Simulation summary

RaLu₂F₈ in C2/m
functional: r²SCAN
electron mass (at 26° from the normal to the ab plane): 0.52 m_e
electron mass (across that direction): 0.54 m_e

Na₂SrNpTe₄ in P2/m
functional: r²SCAN+rVV10
electron mass (along b): 1.8 m_e
electron mass (at 14° from a): 14 m_e
electron mass (at 14° from the normal to the ab plane): 36 m_e

Fr2CuF6 in I4/mmm
functional: r²SCAN
electron mass (in the ab plane): 15 m_e
electron mass (along c): 11 m_e

DyAl3C3 in P63/mmc
functional: r²SCAN
electron mass (in the ab plane): 0.25 m_e
electron mass (along c): 0.59 m_e

SiO₂ in Cm
functional: r²SCAN
electron mass (at 6° from c): 0.65 m_e
electron mass (along b): 0.66 m_e
electron mass (at 6° from the normal to the bc plane): 0.73 m_e
lab value: SiO2 (amorphous): electron mass 0.5 m_e (film, tunnelling effective mass, thermally grown thin oxide, Fowler-Nordheim tunnelling)

orthorhombic BeSiN₂
functional: r²SCAN
electron mass (along c): 0.36 m_e
electron mass (along a): 0.58 m_e
electron mass (along b): 0.60 m_e

Nb₃SeI₄Br₃ in P3m1
functional: r²SCAN+rVV10
electron mass (in the ab plane): 5.2 m_e
electron mass (along c): 1.2 m_e

BaCu₂Te₂ in I4/mmm
functional: r²SCAN+rVV10
electron mass (in the ab plane): 0.20 m_e
electron mass (along c): 39 m_e

Ca₄SbS₂ in Cmcm
functional: r²SCAN+rVV10
electron mass (along a): 0.23 m_e
electron mass (along b): 0.47 m_e
electron mass (along c): 1.2 m_e

BaSr₂F₈ in Cm
functional: r²SCAN
electron mass (at 4° from a): 36 m_e
electron mass (along b): 36 m_e

Ba₆Co₆O₁₆F in Cm
functional: r²SCAN+U
electron mass (along b): 10 m_e
electron mass (along a): 22 m_e

CuOsF7 in Imma
functional: r²SCAN
electron mass (along b): 4.7 m_e
electron mass (along a): 8.1 m_e
electron mass (along c): 12 m_e